When cubic Ni10GeB3 [Fm-3m] is calculated with r2SCAN, the small-sphere absorption in water over the 400–700 nm range is 15 μm²/μm³ and the small-sphere absorption in water over the 700–1350 nm range is 4.7 μm²/μm³.
When tetragonal MoTa2Hf [P4/mmm] is calculated with r2SCAN, the small-sphere absorption in water over the 400–700 nm range is 12 μm²/μm³ and the small-sphere absorption in water over the 700–1350 nm range is 5.6 μm²/μm³.
When NpRu2RhB2 [Cmmm] is calculated with r2SCAN, the small-sphere absorption in water over the 400–700 nm range is 12 μm²/μm³ and the small-sphere absorption in water over the 700–1350 nm range is 4.3 μm²/μm³.
We ran r2SCAN on monoclinic Ag7Cu2Pd2 [C2/m] and found that its small-sphere absorption in water over the 400–700 nm range is 26 μm²/μm³ and its small-sphere absorption in water over the 700–1350 nm range is 4.6 μm²/μm³.
We ran r2SCAN on orthorhombic HfIr2Si [Cmcm] and found that its small-sphere absorption in water over the 400–700 nm range is 11 μm²/μm³ and its small-sphere absorption in water over the 700–1350 nm range is 6.1 μm²/μm³.
We ran r2SCAN on orthorhombic NiNdSi2 [Cmcm] and found that its small-sphere absorption in water over the 400–700 nm range is 15 μm²/μm³ and its small-sphere absorption in water over the 700–1350 nm range is 6.9 μm²/μm³.
When ScIr2PdB [P4/mmm] is calculated with r2SCAN, the small-sphere absorption in water over the 400–700 nm range is 10 μm²/μm³ and the small-sphere absorption in water over the 700–1350 nm range is 3.8 μm²/μm³.
When tetragonal RhRuSc4 [P4/mmm] is calculated with r2SCAN, the small-sphere absorption in water over the 400–700 nm range is 17 μm²/μm³ and the small-sphere absorption in water over the 700–1350 nm range is 6.1 μm²/μm³.